Q: What does r²SCAN ΔSCF on r²SCAN+rVV10 geometries give for a surface Hf atom (bonded to 4 F and 4 O; 2.3 Å below the adsorbate-free surface's top heavy atom) beside intact adsorbed H2O2 on fluorinated monoclinic HfO2(-111), with 18.3 F per nm² (coverage 0.76 per nm²) (remark: its lab check passed, but had no case like this; the surface is metastable, as it has a lower form; a bond of the surface opens; less sure for a transition metal in a compound)?
A: The ΔBE(Hf 4f7/2) vs. the substrate peak is 1.10 eV, the initial-state term of ΔEB(Hf 4f7/2) relative to the substrate line is 0.80 eV and the final-state (screening) contribution to the Hf 4f7/2 binding energy shift from the substrate line is 0.30 eV.